Within r2SCAN+rVV10, NaOH·2H2O in Pmm2 is found to have an average electron effective mass of 0.51 m_e. MnRhP in P4/nmm was studied in r2SCAN+rVV10, where its net spin moment equals 0.00 Bohr magnetons per atom. In the lab, MnRhP (Fe2P type, P-62m) shows a saturation moment per atom of 1 μB. BiCuOI2 in P4/nmm was studied in r2SCAN+rVV10, where its E_form equals -0.72 eV per atom. double perovskite Ba2LuTaO6 was studied in r2SCANh, where its calculated band-gap energy equals 4.90 eV. MnGeO4 in Pnc2 was studied in DFT (r2SCAN), where its calculated band-gap energy equals 1.65 eV. ZnP2O6 in P1 was studied in G0W0 with the Bethe-Salpeter equation (from r2SCAN), where its calculated optical band gap (G0W0-BSE) equals 7.45 eV, its G0W0-BSE energy of the first direct exciton equals 7.45 eV and its calculated E_b of the optical-gap exciton equals 1.38 eV. Ta2CBr2 in R-3m was studied in r2SCAN+rVV10, where its net spin moment equals 0.00 Bohr magnetons per atom. Within DFT (r2SCAN), Zr2Tl in I4/mcm is found to have a calculated band-gap energy of 0.00 eV.